Within HSE06 (partly with r2SCAN force constants) + T-matrix and Boltzmann transport, Ba_Ga in beta-Ga2O3 (tetrahedral Ga site, charge -1, no free-carrier scattering, 1e20 defects/cm³, axes b < c < a) (remark: the same calculation in r2SCAN missed its lab check on dopants that give free carriers; the defect's scattering is probably a little low) is found to have a κL along a at 300 K of 7.48 W/m·K, a κL along b at 300 K of 12.0 W/m·K and a lattice thermal conductivity perpendicular to the ab plane at 300 K of 9.80 W/m·K.

Fe_C in 4H-SiC (4H polytype, quasi-cubic (k) C site, charge +1, 1 unpaired electron, Fe relaxed off the site, like an interstitial beside a vacancy, no free-carrier scattering, averaged over directions) was studied in HSE06 (partly with r2SCAN force constants) + T-matrix and Boltzmann transport (remark: the same calculation in r2SCAN missed its lab check on dopants that give free carriers; the defect's scattering is probably a little low; leaves out scattering by the defect's spin or reorientation; may not be converged in the phonon mesh; rough, as it's largely extrapolated to long waves; from a small supercell, whose images affect the defect strongly), where its κL at 300 K with 1 × 10²¹ defects/cm³ equals 60.9 W/m·K.

La_Be in alpha-BeO (charge +1, no free-carrier scattering, 1e20 defects/cm³, averaged over directions) was studied in r2SCAN + T-matrix and Boltzmann transport (remark: this method missed its lab check on dopants that give free carriers; the defect's scattering is probably a little low), where its lattice thermal conductivity at 300 K with defect scattering from force-constant changes only equals 131 W/m·K.

Within r2SCAN + T-matrix and Boltzmann transport, W_Si in diamond cubic Si (space group No. 227) (charge -1, 1 unpaired electron, no free-carrier scattering, 1e20 defects/cm³) (remark: this method missed its lab check on dopants that give free carriers; leaves out scattering by the defect's spin or reorientation; sensitive to a small gap between the defect's levels) is found to have a 300 K lattice thermal conductivity with phonon MFPs boundary-limited to 20 nm of 12.6 W/m·K, a 300 K lattice thermal conductivity with phonon MFPs boundary-limited to 100 nm of 22.6 W/m·K and a 300 K lattice thermal conductivity with phonon MFPs boundary-limited to 1000 nm of 31.6 W/m·K.

P_O in monoclinic HfO2 (threefold O site, charge -1, P relaxed off the site, no free-carrier scattering, 1e20 defects/cm³, averaged over directions) was studied in r2SCAN + T-matrix and Boltzmann transport (remark: this method missed its lab check on dopants that give free carriers; the defect's scattering is probably a little low; the host's anharmonic force constants fit less well than usual), where its lattice thermal conductivity at 300 K with defect scattering from force-constant changes only equals 10.1 W/m·K.

Within r2SCAN + T-matrix and Boltzmann transport, Mg on Zn's site in ZnInGaO4 (space group R3m) (ordered model, neutral, 1e20 defects/cm³) (remark: this method missed its lab check; the real, disordered material conducts heat much less well) is found to have a κph(300 K) along c of 16.8 W/m·K.

Within PBEsol (partly with r2SCAN force constants) + T-matrix and Boltzmann transport, interstitial Fe in C (space group Fd-3m) (charge +2, no free-carrier scattering) (remark: the same calculation in r2SCAN missed its lab check on dopants that give free carriers; from a small supercell, whose images affect the defect strongly) is found to have a 300 K lattice thermal conductivity at a defect density of 1E17 cm-3 of 2280 W/m·K, a lattice component of the thermal conductivity at 300 K with 1 × 10¹⁸ defects per cm³ of 2030 W/m·K, a lattice thermal conductivity (LTC) with 1 × 10^19 defects/cm^3 at T = 300 K of 1150 W/m·K and a lattice thermal conductivity at 300 K for a defect concentration of 1 × 10²⁰ cm⁻³ of 353 W/m·K.

Fe_B in c-BN (charge -2, 3 unpaired electrons, no free-carrier scattering, 1e20 defects/cm³) was studied in r2SCAN + T-matrix and Boltzmann transport (remark: this method missed its lab check on dopants that give free carriers; leaves out scattering by the defect's spin or reorientation), where its phonon thermal conductivity at 300 K with the defect's mass mismatch but unchanged force constants equals 379 W/m·K.

Fe_i in hexagonal GaN (charge +2, 4 unpaired electrons, no free-carrier scattering, 1e20 defects/cm³) was studied in PBEsol (partly with r2SCAN force constants) + T-matrix and Boltzmann transport (remark: the same calculation in r2SCAN missed its lab check on dopants that give free carriers; the defect's scattering is probably a little low; leaves out scattering by the defect's spin or reorientation), where its in-plane (⊥ c) lattice thermal conductivity at 300 K equals 90.9 W/m·K and its κph(300 K) along c equals 87.6 W/m·K.

Ta on Al's site in wurtzite AlN (space group P63mc) (charge +1, 1 unpaired electron, no free-carrier scattering, 1e20 defects/cm³) was studied in PBEsol (partly with r2SCAN force constants) + T-matrix and Boltzmann transport (remark: the same calculation in r2SCAN missed its lab check on dopants that give free carriers; the defect's scattering is probably a little low; leaves out scattering by the defect's spin or reorientation; from a small supercell, whose images affect the defect strongly; the force constants are rough; sensitive to a small gap between the defect's levels), where its in-plane (⊥ c) lattice thermal conductivity at 300 K equals 92.6 W/m·K and its κph(300 K) along c equals 98.5 W/m·K.

Se_N in beta-Si3N4 (2c (on the threefold axis) N site, charge -1, no free-carrier scattering, 1e20 defects/cm³, averaged over directions) was studied in HSE06 (partly with r2SCAN force constants) + T-matrix and Boltzmann transport (remark: the same calculation in r2SCAN missed its lab check on dopants that give free carriers; the defect's scattering is probably a little low; may not be converged in the phonon mesh; this method makes the pure crystal's conductivity far too high), where its lattice thermal conductivity at 300 K with defect scattering from force-constant changes only equals 107 W/m·K.

Within r2SCAN + T-matrix and Boltzmann transport, Cr on In's site in bixbyite In2O3 (space group Ia-3) (C2-symmetric In site, neutral, 3 unpaired electrons, 1e20 defects/cm³) (remark: this method missed its lab check; leaves out scattering by the defect's spin or reorientation) is found to have a 300 K lattice thermal conductivity with phonon MFPs boundary-limited to 20 nm of 3.64 W/m·K, a 300 K lattice thermal conductivity with phonon MFPs boundary-limited to 100 nm of 6.09 W/m·K and a 300 K lattice thermal conductivity with phonon MFPs boundary-limited to 1000 nm of 10.3 W/m·K.

Within r2SCAN + T-matrix and Boltzmann transport, Bi_As in zinc-blende InAs (neutral) (remark: this method missed its lab check; the host's gap nearly or wholly closes in this functional) is found to have a 300 K lattice thermal conductivity at a defect density of 1E17 cm-3 of 24.1 W/m·K, a lattice component of the thermal conductivity at 300 K with 1 × 10¹⁸ defects per cm³ of 23.5 W/m·K, a lattice thermal conductivity (LTC) with 1 × 10^19 defects/cm^3 at T = 300 K of 20.4 W/m·K, a lattice thermal conductivity at 300 K for a defect concentration of 1 × 10²⁰ cm⁻³ of 13.4 W/m·K and a κL at 300 K with 1 × 10²¹ defects/cm³ of 6.58 W/m·K.

Fe_i in w-InN (charge +2, 4 unpaired electrons, no free-carrier scattering, 1e20 defects/cm³) was studied in HSE06 (partly with r2SCAN force constants) + T-matrix and Boltzmann transport (remark: the same calculation in r2SCAN missed its lab check on dopants that give free carriers; the defect's scattering is probably a little low; leaves out scattering by the defect's spin or reorientation), where its in-plane (⊥ c) lattice thermal conductivity at 300 K equals 55.3 W/m·K and its κph(300 K) along c equals 56.4 W/m·K.

Within r2SCAN + T-matrix and Boltzmann transport, Bi on Al's site in α-Al2O3 (space group R-3c) (charge +2, no free-carrier scattering, 1e20 defects/cm³, averaged over directions) (remark: this method missed its lab check on dopants that give free carriers; the defect's scattering is probably a little low; may not be converged in the phonon mesh) is found to have a 300 K lattice thermal conductivity with phonon MFPs boundary-limited to 20 nm of 10.4 W/m·K, a 300 K lattice thermal conductivity with phonon MFPs boundary-limited to 100 nm of 15.2 W/m·K and a 300 K lattice thermal conductivity with phonon MFPs boundary-limited to 1000 nm of 20.6 W/m·K.

Within PBEsol (partly with r2SCAN force constants) + T-matrix and Boltzmann transport, Hf on Mg's site in MgO (space group Fm-3m) (charge +1, 1 unpaired electron, no free-carrier scattering) (remark: the same calculation in r2SCAN missed its lab check on dopants that give free carriers; the defect's scattering is probably a little low; leaves out scattering by the defect's spin or reorientation; the force constants are rough; sensitive to a small gap between the defect's levels) is found to have a 300 K lattice thermal conductivity at a defect density of 1E17 cm-3 of 54.2 W/m·K, a lattice component of the thermal conductivity at 300 K with 1 × 10¹⁸ defects per cm³ of 53.5 W/m·K, a lattice thermal conductivity (LTC) with 1 × 10^19 defects/cm^3 at T = 300 K of 48.6 W/m·K, a lattice thermal conductivity at 300 K for a defect concentration of 1 × 10²⁰ cm⁻³ of 31.7 W/m·K and a κL at 300 K with 1 × 10²¹ defects/cm³ of 10.5 W/m·K.